Calculated properties

MnFe2Co intermetallic (P3m1) | r²SCAN+rVV10 | volume 9.9 Å³ per atom